crystal	system	functional	result
gaseous Mo(SiCl3)F4	-	ωB97X-D3(BJ)	dipole moment μ 0.72 D
gaseous Y(C12H22NO2)3 (C12H22NO2 has SMILES CCC(C=C([O-])C(C)(C)C)=NCCOC)	from the crystal with space group P21/c, Z = 4 per primitive cell, hypothetical packing taken from the Er analogue	rev-vdW-DF2	dipole moment μ 3.86 D; mean distance between bonded yttrium and oxygen atoms 2.291 Å; mean distance between bonded yttrium and nitrogen atoms 2.481 Å